| Compound | Space group | Method | Bulk modulus [GPa] |
|---|---|---|---|
| Cu2Mo4O13 | P-1 | r2SCAN | 55 |
| LiCuAl | P3m1 | r2SCAN | 84 |
| scandium diiodide (ScI2) | P-3m1 | r²SCAN+D4 | 16 |
| Sr7Sn10As12 | C2/m | r²SCAN+rVV10 | 47 |
| LuY3Ti4O14 | R-3m | r2SCAN | 205 |
| CaMg4Se5 | I4/m | r2SCAN | 62 |
| Sc5O2N3 | Immm | r2SCAN | 200 |
| ThNiGe | P63/mmc | r2SCAN | 125 |
| MnCo2NiAl4 | R-3m | r2SCAN | 160 |
| Dy2Au2Sn | P42/mnm | r2SCAN | 88 |
| Zr10Ni4Pt6In6Sb3Te | P1 | r2SCAN | 132 |
| Li2Mo6Se3S3 | P-3 | r²SCAN+rVV10 | 37 |
| RbScZr2O2N2 | R3m | r2SCAN | 157 |
| NbAsS2 | P-3m1 | r2SCAN | 34 |
| Cu2MoO4 | Cmc21 | r²SCAN+U | 83 |
| Tm3Bi13O24 | P1 | r2SCAN | 70 |
| LaYTeO6 | P321 | r2SCAN | 105 |
| TaNb5C6 | P63/mcm | r2SCAN | 316 |
| GaMo3Se3 | P-3 | r2SCAN | 36 |
| PrTaO4 | P21/c | r2SCAN | 150 |
| TaW7 | Im-3m | r2SCAN | 308 |
| SnCN2 | R-3m | r²SCAN+rVV10 | 65 |
| Bi8As16O35 | P1 | r²SCAN+rVV10 | 29 |
| NiAl6TiO12 | R3c | r2SCAN | 242 |
| Al2VO4 | Imma | r2SCAN | 208 |
| Sr2Pd2Pt | Immm | r2SCAN | 75 |
| CsTh2Te3 | P-3m1 | PBEsol | 42 |
| Li6OTe2 | Fm-3m | r2SCAN | 28 |
| NaPt8 | C2/m | r2SCAN | 229 |
| In6Al6SbAs11 | P1 | r²SCAN+rVV10 | 67 |
| CeIn7(BO3)8 | R-3 | r2SCAN | 164 |
| SrSc34O5N30 | I4/m | r2SCAN | 205 |